Co2Mn3SiO12H2 (P2/m, #10) by r2SCAN+rVV10 -> shear modulus 158 GPa, Young's modulus 388 GPa
ordered LaErMgIn0.5Al0.5 (P4mm, #99) by r²SCAN -> shear modulus 28 GPa, Young's modulus 70 GPa
Mn4TaTi (P6_3mc, #186) by PBEsol -> shear modulus 69 GPa, Young's modulus 191 GPa
GaO (Pnnm) by r2SCAN+rVV10 -> shear modulus 41.1 GPa, Young's modulus 90.8 GPa
Ru2Ba3O7 (I4/mmm, #139) by r²SCAN -> shear modulus 68 GPa, Young's modulus 175 GPa
V16Bi3O32 (P1, #1) by r2SCAN+U -> shear modulus 64 GPa, Young's modulus 169 GPa
delafossite CuFeO2 (R-3m) by r2SCAN+U -> shear modulus 53 GPa, Young's modulus 142 GPa
MnFe2Co2 (R-3m) by r²SCAN -> shear modulus 110 GPa, Young's modulus 274 GPa